Calculated properties

When Ca4CdO5 [I4/m] is calculated with r2SCAN+rVV10, the atomic volume is 13.5 Å³ per atom.